Simulation summary

We ran r2SCAN on substitutional Na on the Ba site in rhombohedral BaO3Ti (R3m) (1 out of 9) and found that its largest spin moment on one atom is 0.046 μB.

We ran r2SCAN on the (001) surface of CrGe2 (Pnma) (12.3 Å film) (remark: doubtful) and found that its largest spin moment on one atom is 3.408 μB.

We ran N12 on substitutional Hg on the In site in 3R-AgInO2 (1 out of 7) and found that its largest spin moment on one atom is 0.060 μB.

When the (100) surface of UCuPO (P4/nmm) (5.6 Å film) is calculated with HSE06, the largest spin moment on one atom is 1.756 μB.

We ran HISS on a (100) slab of MnO6Sr2Te (I4/m) (film thickness 5.6 Å) (remark: not the ground state) and found that its largest spin moment on one atom is 2.702 μB.

We ran r2SCAN on the (010) surface of Y2CoMnO6 (P21/c) (11.1 Å film) and found that its largest spin moment on one atom is 2.733 μB.

We ran MS1 on Ge substituting for As (site 1 of 2) in Ba8AgAs5 (I-4) (5% Ge) (remark: doubtful: differences from other cells or methods may come from unequal k-meshes, smearings or other settings) and found that its largest spin moment on one atom is 0.256 μB.

When a (100) slab of La2FeAlO6 (lanthanum iron aluminum oxide) (I4/m) (film thickness 10.8 Å) is calculated with PBEsol (remark: not the ground state; doubtful: the result may have an error that comes from the set-up or the analysis), the largest spin moment on one atom is 3.847 μB.